According to DFT (PBEsol), CrPt6Pb in P4/mmm has an a of 3.957 Å, a c of 7.998 Å, a density of 18.96 g/cm^3 and a mean distance to the closest neighbouring atom of 2.732 Å.